{"formula": "PdNbTaS₆", "sg": "Cm", "xc": "r2SCAN+D3(BJ)", "formation energy per atom [eV atom⁻¹]": -1.05}
{"formula": "MgBa₅", "sg": "C2/m", "xc": "hybrid DFT (HSE06)", "remark": "doubtful: it includes the strain energy of another functional's geometry", "formation energy per atom [eV atom⁻¹]": 0.01}
{"formula": "ZrAl₄SiO₁₀", "sg": "Amm2", "xc": "DFT (r2SCAN)", "formation energy per atom [eV atom⁻¹]": -3.21}
{"formula": "AlIr₂TiY", "sg": "I-4m2", "xc": "SOGGA", "formation energy per atom [eV atom⁻¹]": -0.79}
{"formula": "wolframite-type MoMgO₄", "sg": "P2/c", "xc": "rSCAN", "remark": "doubtful: it includes the strain energy of another functional's geometry", "formation energy per atom [eV atom⁻¹]": -2.55, "experiment": "MoMgO4 (C2/m): formation enthalpy = -329.9 kcal/mol, or -2.384 eV/atom (298 K)"}
{"formula": "Rh₄MnTi₅", "sg": "P4/mmm", "xc": "hybrid DFT (HSE06)", "remark": "doubtful: it includes the strain energy of another functional's geometry", "formation energy per atom [eV atom⁻¹]": -0.70}
{"formula": "Al₂Sr₃Si₂", "sg": "Immm", "xc": "hybrid DFT (HSE06)", "remark": "doubtful: it includes the strain energy of another functional's geometry", "formation energy per atom [eV atom⁻¹]": -0.44}
{"formula": "Ta2WGe6", "sg": "C222", "xc": "rev-vdW-DF2", "remark": "doubtful: it includes the strain energy of another functional's geometry", "formation energy per atom [eV atom⁻¹]": 0.00}
{"formula": "Tc2P3", "sg": "C2/m", "xc": "hybrid DFT (HSE06)", "remark": "doubtful: it includes the strain energy of another functional's geometry", "formation energy per atom [eV atom⁻¹]": -0.70}
{"formula": "beta-PtO2", "sg": "Pnnm", "xc": "SevenNet-0 (machine-learned potential)", "formation energy per atom [eV atom⁻¹]": -0.49, "experiment": "PtO2 (phase not stated): formation enthalpy = -133.3 kJ/mol, or -0.4605 eV/atom"}
{"formula": "In₂AgMnSe₂S₂", "sg": "Fmm2", "xc": "MACE-MPA-0 (machine-learned potential)", "formation energy per atom [eV atom⁻¹]": -0.44}
{"formula": "RhCo₃Y₂", "sg": "R-3m", "xc": "MACE-MPA-0 (machine-learned potential)", "remark": "not the ground state", "formation energy per atom [eV atom⁻¹]": -0.34}
{"formula": "Ag₂SiTe₃", "sg": "Cc", "xc": "MS0", "remark": "doubtful: it includes the strain energy of another functional's geometry", "formation energy per atom [eV atom⁻¹]": -0.06}
{"formula": "Au₃Ca₂Sr", "sg": "P4/mmm", "xc": "DFT-PBEsol", "formation energy per atom [eV atom⁻¹]": -0.72}
{"formula": "AuAgCs₁₀O₄Te₂", "sg": "I4/mmm", "xc": "MS2", "remark": "doubtful: it includes the strain energy of another functional's geometry", "formation energy per atom [eV atom⁻¹]": -1.07}
{"formula": "Ti₂Te", "sg": "I4/mmm", "xc": "r2SCAN+SOC", "remark": "doubtful: it includes the strain energy of another functional's geometry", "formation energy per atom [eV atom⁻¹]": -0.46}
{"formula": "Sn₃IrCa", "sg": "I4mm", "xc": "PET-OMAD-S (machine-learned potential)", "formation energy per atom [eV atom⁻¹]": -0.42}
{"formula": "ordered Si₀.₅Sn₀.₅", "sg": "Pmna", "xc": "DFT (LDA)", "remark": "doubtful: it includes the strain energy of another functional's geometry", "formation energy per atom [eV atom⁻¹]": 0.13}
{"formula": "Ni₄SrP₂", "sg": "Cmmm", "xc": "r2SCAN+rVV10", "remark": "doubtful: it includes the strain energy of another functional's geometry", "formation energy per atom [eV atom⁻¹]": -0.64}
{"formula": "ordered Mg₀.₅Hg₀.₅Te", "sg": "Pmn2₁", "xc": "DFT (LDA)", "remark": "doubtful: it includes the strain energy of another functional's geometry", "formation energy per atom [eV atom⁻¹]": -0.48}
{"formula": "Ca₂SrTe₃", "sg": "P-3m1", "xc": "GAM", "remark": "doubtful: it includes the strain energy of another functional's geometry", "formation energy per atom [eV atom⁻¹]": -1.26}
{"formula": "RuB", "sg": "I41md", "xc": "DFT-PBEsol", "formation energy per atom [eV atom⁻¹]": -0.26}
{"formula": "Al₃Cu₄Ir₃", "sg": "P2/m", "xc": "DFT-PBEsol", "formation energy per atom [eV atom⁻¹]": -0.24}
{"formula": "TiSiNbGe₃", "sg": "C2", "xc": "PET-OMat-S (machine-learned potential)", "formation energy per atom [eV atom⁻¹]": -0.41}